Calculations on h-BN-type MgO with PBE yield an energy difference ΔE vs. the rock salt (B1) structure of 37.03 meV atom⁻¹.
Calculations on zincblende BaS with vdW-DF-cx yield an energy difference ΔE vs. the rock salt (B1) structure of 348.7 meV atom⁻¹.